Simulation summary

Q: What does SevenNet-l3i5 (machine-learned potential) give for FeCoPtNi (P2/m)?
A: The bulk modulus B is 197 GPa.

Task: estimate the DFT-PBE result for the (100) facet of LaNiBP (P4/nmm) (thickness t = 12.1 Å).
Answer: electronic DOS in a window of about ±0.2 eV centered on the Fermi energy 0.382 states/eV per atom

Q: What does DFT-PBE give for V_Sb^{0} (site 1 of 2) in GST-225 (Cm) (36 atoms per supercell, pure elements as reference) (remark: doubtful)?
A: The formation enthalpy is 1.1 eV.

Task: estimate the DFT-PBEsol result for Ga3AlAs3Sb (Cm).
Answer: longitudinal acoustic velocity (polycrystalline average) 4.838 km/s, transverse sound velocity vt of the polycrystalline aggregate 2.761 km/s and Debye temperature from elastic constants 315.1 K

Task: estimate the PET-OMAD-S (machine-learned potential) result for hexagonal niobium disilicide.
Answer: enthalpy of formation -0.7 eV atom⁻¹
Measurements on it find a formation enthalpy of -32.1 kcal/mol (298 K).

Task: estimate the SevenNet-l3i5 (machine-learned potential) result for V_Ba^{0} in Ba2LaTaO6 (R-3) (30 atoms per supercell, pure elements as reference).
Answer: formation enthalpy 7.4 eV

Q: What does PBE+D3(BJ) give for a sheet of Bi2Sb2S3Te2Se (Cm) (2 layers) (remark: doubtful)?
A: The mh* (harmonic average over directions) is 0.532 mₑ.

Task: estimate the DFT-PBE result for Zn4S3O (P3m1) (remark: doubtful: it includes the strain energy of another functional's geometry).
Answer: mixing energy relative to ZnO and ZnS in the P63mc structure 89.28 meV/atom

Q: What does DFT (r2SCAN) give for Sb_Ir in WIrO4 (I41md) (25% Sb substitution)?
A: The length of lattice vector a is 6.561 Å, the c is 6.376 Å, the mean dopant–neighbour distance over the 6 closest atoms is 2.155 Å and the volumetric strain based on volume per atom is 3.314 %.

Q: What does HSE06@PBE give for the (100) facet of monoclinic aluminium niobate (C2/m) (thickness t = 5.8 Å)?
A: The calculated energy band gap is 5.8 eV.

Task: estimate the DFT-PBEsol result for the (10-10) facet of Sn3SeTe2 (P-3m1) (thickness t = 3.8 Å).
Answer: vacuum work function 4.3 eV

Task: estimate the DFT-PBE result for the (010) facet of InAl2Sb3 (Imm2) (thickness t = 20.2 Å).
Answer: surface energy 0.5 J m-2

Task: estimate the DFT-PBE result for v_Zr^{0} in ZrVAl6 (P4/mmm) (32-atom host supercell).
Answer: electronic DOS in a window of about ±0.4 eV centered on the Fermi energy 0.534 states/eV per atom, near-EF spin polarization 31.12 %, total magnetic moment per cell 6.005 Bohr magnetons and largest on-site spin moment 1.690 Bohr magnetons

Q: What does DFT-PBE give for TiW4 (Fmmm) (remark: doubtful: it includes the strain energy of another functional's geometry)?
A: The enthalpy of formation is 0.0 eV atom⁻¹.

Task: estimate the SevenNet-l3i5 (machine-learned potential) result for the (10-10) facet of CoNi (R-3m) (thickness t = 4.9 Å).
Answer: surface energy 2.4 J m-2

Q: What does hybrid DFT (HSE06) give for the (010) facet of Pb3Se2Te (P21/m) (thickness t = 6.6 Å)?
A: The IP is 4.8 eV.

Q: What does DFT-PBEsol give for Al substituting for Si in TiSiO4 (C2) (1 in 6) (remark: doubtful: the moment doesn't fit the electron count, so bands are partly filled on this k-mesh)?
A: The total magnetic moment per cell is 0.778 Bohr magnetons and the largest on-site spin moment is 0.106 Bohr magnetons.

Q: What does DFT (LDA) give for Sn substituting for Ga in In3GaBr3 (Pm-3m) (1 in 4) (remark: doubtful)?
A: The electronic DOS in a window of about ±0.4 eV centered on the Fermi energy is 0.261 states/eV per atom.

Task: estimate the DFT (LDA) result for the (110) surface of AgInTe2 (I-42d) (6.7 Å film).
Answer: average distance from each atom to its closest neighbor 2.704 Å, extent of the slab's atomic coordinates along the surface normal 5.184 Å and shortest interatomic distance 2.670 Å

Task: estimate the DFT (LDA) result for the (0001) facet of ordered Si0.5Sn0.5 (R-3m) (20.6 Å slab, dangling bonds saturated with H).
Answer: CBM depth below vacuum 4.1 eV

Task: estimate the DFT-PBE result for the (100) facet of LiBeP (P4/nmm) (thickness t = 3.6 Å).
Answer: IP 4.1 eV

Q: What does DFT-PBEsol give for the (100) facet of ferroelectric orthorhombic zirconium dioxide (thickness t = 8.0 Å) (remark: doubtful: it includes the strain energy of another functional's geometry)?
A: The surface energy is 1.4 J m-2.
When ZrO2 (monoclinic, P21/c) is measured, the mean surface energy is 3.4 J/m² (surface enthalpy, anhydrous surface, averaged over facets, calorimetry on nanoparticles).

Task: estimate the SevenNet-l3i5 (machine-learned potential) result for the (10-10) facet of Zr2TiN3 (P-3m1) (thickness t = 8.2 Å).
Answer: surface energy 2.2 J m-2

Q: What does r2SCAN+D3(BJ)-ATM give for a 2D sheet of H2Al2S3O (remark: doubtful)?
A: The IP is 5.1 eV.